crystal & space group & case & theory & remark & substitution energy [eV] \\
\hline
Ca₂SnO₄ & Pbam & barium-on-calcium substitution (Ba(Ca)), substitution level 1/8 & PBEsol & - & 1.51 \\
In₆GaAs₇ & Cm & phosphorus-on-arsenic substitution (P(As)) (site 3 of 7), substitution level 1/21 & r2SCAN & - & 0.03 \\
Sr₂GeO₄ & P2₁/c & indium-on-strontium substitution (In(Sr)) (8-fold site), substitution level 1/8 & r2SCAN & - & 5.50 \\
GeBi₄Te₇ & P3̄m1 & scandium-on-bismuth substitution (Sc(Bi)) (site 2 of 2), substitution level 1/12 & HSE06 & doubtful: it includes the strain energy of another functional's geometry & -2.94 \\
LiBaAs & P-6m2 & Rb substituting for Ba, 1 in 8 & r2SCAN & - & 2.29 \\
InGaAsSb & Pmn2₁ & germanium-on-gallium substitution (Ge(Ga)), substitution level 1/8 & vdW-DF2 & - & 0.82 \\
Cd₂P₃I & C2/c & tellurium-on-iodine substitution (Te(I)), substitution level 1/6 & LDA & doubtful: it includes the strain energy of another functional's geometry & 1.60 \\
zircon-type ScVO₄ & - & tungsten-on-vanadium substitution (W(V)), substitution level 1/6 & r2SCAN & doubtful & 2.43 \\
gamma TiAl & - & zirconium-on-titanium substitution (Zr(Ti)), substitution level 1/16 & r2SCAN & - & 0.09 \\
Ti2C & I41/amd & Ta substituting for Ti, 1 in 16 & r²SCAN+SOC & - & 0.23 \\
In2Si2O7 & C2/m & Ge substituting for In, 1 in 6 & PBEsol & - & 2.00 \\
Ta₂NbSi₂ & P4/mbm & scandium-on-niobium substitution (Sc(Nb)), substitution level 1/6 & PBEsol & - & -0.34 \\
Pd5InSe & P4/mmm & Sc substituting for In, 1 in 4 & MACE-MPA-0 (machine-learned potential) & - & -1.54 \\
BaLaNi₂As₂ & P3̄m1 & lead-on-arsenic substitution (Pb(As)), substitution level 1/8 & r2SCAN & - & 2.21 \\
MgPt₂Al & I4/mmm & silver-on-magnesium substitution (Ag(Mg)), substitution level 1/8 & r²SCAN+SOC & doubtful: it includes the strain energy of another functional's geometry & 1.53 \\
Ti₃In & Pm3̄m & germanium-on-indium substitution (Ge(In)), substitution level 1/8 & r2SCAN & - & -0.87 \\